Simulation summary

When the (101) surface of θ-Al2Cu in I4/mcm (11.3 Å film) is calculated with LDA, the workfunction is 4.69 eV.

When a freestanding sheet of PtAsBr in P3m1 (4-layer) is calculated with PBE+D3(BJ) (remark: doubtful), the workfunction is 5.27 eV.

When ScRuGe (10-10) in P-62m (5.9-Å-thick slab) is calculated with r²SCAN, the workfunction is 3.89 eV.

We ran WC on Pb2SSe (11-20) in R-3m (6.4-Å-thick slab) and found that its workfunction is 4.24 eV.

When LiCrPBr (11-20) in P3m1 (3.5-Å-thick slab) is calculated with PBEsol, the workfunction is 4.73 eV.

When an arsenic-for-tellurium substitution (As_Te) in a sheet of Sc2Se2Te (1 of 7 replaced) is calculated with PBEsol, the workfunction is 6.04 eV.

When CrTaO4 (100) in Cmmm (13.0-Å-thick slab) is calculated with PBE, the workfunction is 5.01 eV.

We ran TPSS on RuIn3 (001) in P42/mnm (10.8-Å-thick slab) and found that its workfunction is 4.15 eV.

When the (100) surface of Ru2GaP in P21 (9.4 Å film) is calculated with PBEsol, the workfunction is 4.68 eV.

We ran r²SCAN+rVV10 on Zr2N (001) in P42/mnm (6.6-Å-thick slab) and found that its workfunction is 3.13 eV.

We ran r²SCAN+SOC on a (010)-oriented film of PtNiGe2 (around 11 Å in thickness, indices relative to the ordered structure's axes, outermost Ge exchanged for Si) and found that its workfunction is 4.95 eV.

We ran r²SCAN on a freestanding sheet of MoReS4 in C2/m (number of layers: 1) and found that its workfunction is 4.61 eV.

When a sheet of ZrTi2SnTe8 in P2/m (3 layers) is calculated with PBE+D3(BJ), the workfunction is 4.97 eV.

When a (10-10)-oriented film of BP (approx. thickness 8 Å, Al instead of the outermost B) is calculated with PBEsol, the workfunction is 4.17 eV.

When CaCoNiAs2 (100) in I-4m2 (4.0-Å-thick slab) is calculated with PBEsol, the workfunction is 4.65 eV.

We ran LDA on the (001) surface plane of rammelsbergite (NiAs2) (8.8-Å-thick slab) and found that its workfunction is 4.87 eV.

When a neutral Bi vacancy (site 2 of 2) in a sheet of GeBi2Te4 (under +1% of biaxial strain in its plane, 28-atom cell) is calculated with PBE (remark: doubtful), the workfunction is 5.13 eV.

We ran SCAN on a (001)-oriented film of WSi2 (roughly 12 angstroms thick) and found that its workfunction is 4.64 eV.

We ran optB88-vdW on a freestanding sheet of WReS4 in Cm (2-layer) and found that its workfunction is 4.50 eV.

We ran PBE on marcasite-type RuSb2 (100) (9.0-Å-thick slab) and found that its workfunction is 4.55 eV.

We ran r²SCAN+SOC on a freestanding sheet of TaTi2Se6 and found that its workfunction is 5.13 eV.

We ran PBE on HfZrMo2C4 (010) in C2/m (7.9-Å-thick slab) and found that its workfunction is 3.69 eV.

When RhCo (010) in Amm2 (3.7-Å-thick slab) is calculated with PBEsol, the workfunction is 4.92 eV.

We ran revPBE on TiTaSiGe (100) in Pmn21 (7.0-Å-thick slab) and found that its workfunction is 4.18 eV.